Computed values

Task: estimate the r2SCAN meta-GGA result for the (10-11) face of Zn6AgAu8 (space group R-3, No. 148) (d_slab = 11.9 Å).
Answer: density of states within about 0.2 eV of the Fermi level 0.271 states/eV per atom

Task: estimate the r2SCAN meta-GGA result for a P-on-S substitution (P_{S}) (site 5 of 6) in Zn2HgCd3S6 (space group P3m1, No. 156) (1 out of 18) (remark: doubtful: the moment doesn't fit the electron count, so bands are partly filled on this k-mesh).
Answer: theoretical widest gap near the Fermi level 1.199 eV and theoretical gap between filled and empty levels 0.000 eV